Q: What does r²SCAN give for LiTaTeO6 (space group R3) (temperature: 300 K)?
A: The κ_lat (a axis) is 12 W/m-K, the κL along b is 12 W/m-K and the κph ∥ c is 17 W/m-K.

Q: What does r²SCAN give for Sr5Au2O8 (space group I4/mmm) (temperature: 300 K)?
A: The lattice component of thermal conductivity (κl) is 4.6 W/m-K, the lattice thermal conductivity without isotope scattering is 4.7 W/m-K, the lattice thermal conductivity of a polycrystal with 100 nm grains is 3.4 W/m-K, the lattice thermal diffusivity is 2.0 mm²/s, the volumetric heat capacity at constant volume is 2.34 MJ/(m³ K) and the heat-capacity-weighted anharmonic phonon linewidth as a percentage of frequency is 2.6.

Q: What does r2SCAN+rVV10 give for Al2Se3 (space group Cc) (temperature: 600 K)?
A: The lattice component of thermal conductivity (κl) is 3.3 W/m-K, the lattice thermal conductivity without isotope scattering is 3.3 W/m-K, the lattice thermal conductivity of a polycrystal with 100 nm grains is 2.3 W/m-K, the lattice thermal diffusivity is 2.0 mm²/s, the volumetric heat capacity at constant volume is 1.63 MJ/(m³ K) and the heat-capacity-weighted anharmonic phonon linewidth as a percentage of frequency is 1.9.

Q: What does r2SCAN+U give for Zn2Mn3O8 (space group C2/m) (at 600 K)?
A: The κ_lat (a axis) is 4.7 W/m-K, the κL along b is 6.1 W/m-K and the κph ∥ c is 7.8 W/m-K.

Task: estimate the r²SCAN result for ZnPt3O6 (space group Cmmm) (at 300 K).
Answer: κ_lat (a axis) 22 W/m-K, κL along b 16 W/m-K and κph ∥ c 27 W/m-K

Q: What does r²SCAN give for CaSc2TiO6 (space group R3) (temperature: 600 K)?
A: The lattice component of thermal conductivity (κl) is 3.9 W/m-K, the lattice thermal conductivity without isotope scattering is 3.9 W/m-K, the lattice thermal conductivity of a polycrystal with 100 nm grains is 3.1 W/m-K, the lattice thermal diffusivity is 1.2 mm²/s, the volumetric heat capacity at constant volume is 3.25 MJ/(m³ K) and the heat-capacity-weighted anharmonic phonon linewidth as a percentage of frequency is 5.5.

Q: What does r²SCAN give for Na2ZnSi2O6 (space group Fdd2) (temperature: 600 K)?
A: The κ_lat (a axis) is 1.8 W/m-K, the κL along b is 1.5 W/m-K and the κph ∥ c is 1.7 W/m-K.

Task: estimate the r²SCAN result for Rb2Li2SiO4 (space group P-1) (at 300 K).
Answer: κ_lat (a axis) 1.5 W/m-K, κL along b 1.4 W/m-K and κph ∥ c 1.1 W/m-K

Q: What does r2SCAN+rVV10 give for SrCaMgSbAs (space group Cmc21) (temperature: 300 K)?
A: The lattice component of thermal conductivity (κl) is 2.3 W/m-K, the lattice thermal conductivity without isotope scattering is 2.4 W/m-K, the lattice thermal conductivity of a polycrystal with 100 nm grains is 1.7 W/m-K, the lattice thermal diffusivity is 1.7 mm²/s, the volumetric heat capacity at constant volume is 1.38 MJ/(m³ K) and the heat-capacity-weighted anharmonic phonon linewidth as a percentage of frequency is 1.4.

Task: estimate the r2SCAN+U result for NiV3O8 (space group P1) (temperature: 300 K).
Answer: κ_lat (a axis) 5.4 W/m-K, κL along b 4.4 W/m-K and κph ∥ c 4.4 W/m-K

Q: What does r2SCAN+rVV10 give for NaCdSb (space group Pnma) (temperature: 300 K)?
A: The κ_lat (a axis) is 0.73 W/m-K, the κL along b is 1.1 W/m-K and the κph ∥ c is 1.3 W/m-K.

Task: estimate the r²SCAN result for InSbS4 (space group Imma) (at 600 K).
Answer: lattice component of thermal conductivity (κl) 2.4 W/m-K, lattice thermal conductivity without isotope scattering 2.4 W/m-K, lattice thermal conductivity of a polycrystal with 100 nm grains 1.7 W/m-K, lattice thermal diffusivity 1.4 mm²/s, volumetric heat capacity at constant volume 1.68 MJ/(m³ K) and heat-capacity-weighted anharmonic phonon linewidth as a percentage of frequency 4.8

Q: What does r²SCAN give for ScIn(AsO4)2 (space group I-4m2) (temperature: 600 K)?
A: The lattice component of thermal conductivity (κl) is 3.5 W/m-K, the lattice thermal conductivity without isotope scattering is 3.5 W/m-K, the lattice thermal conductivity of a polycrystal with 100 nm grains is 3.0 W/m-K, the lattice thermal diffusivity is 1.1 mm²/s, the volumetric heat capacity at constant volume is 3.17 MJ/(m³ K) and the heat-capacity-weighted anharmonic phonon linewidth as a percentage of frequency is 4.4.

Task: estimate the r2SCAN+rVV10 result for CaBi2O4 (space group C2/m) (temperature: 600 K).
Answer: κ_lat (a axis) 1.5 W/m-K, κL along b 3.2 W/m-K and κph ∥ c 1.8 W/m-K

Q: What does r²SCAN give for TaPt3 (space group Pmmn) (temperature: 600 K) (remark: metallic, and in good metals electrons carry most of the heat; by r2SCAN, their part is 22 W/(m K) at 300 K; the lattice part leaves out scattering by electrons, so may be too high)?
A: The κ_lat (a axis) is 3.0 W/m-K, the κL along b is 3.2 W/m-K and the κph ∥ c is 2.6 W/m-K.

Q: What does r²SCAN give for ZnBeS2 (space group Pna21) (temperature: 300 K)?
A: The lattice component of thermal conductivity (κl) is 19 W/m-K, the lattice thermal conductivity without isotope scattering is 19 W/m-K, the lattice thermal conductivity of a polycrystal with 100 nm grains is 5.7 W/m-K, the lattice thermal diffusivity is 9.3 mm²/s, the volumetric heat capacity at constant volume is 2.02 MJ/(m³ K) and the heat-capacity-weighted anharmonic phonon linewidth as a percentage of frequency is 0.69.